Calculated properties

| Formula | Space group | Functional | Lowest direct band-to-band transition energy minus band gap in DD-r2SCANH [eV] |
|---|---|---|---|
| chalcopyrite BeSnAs2 | I-42d | DD-r2SCANH with spin-orbit coupling | 0.23 |
| MgZn2Se3 | Cc | DD-r2SCANH with spin-orbit coupling | 0.00 |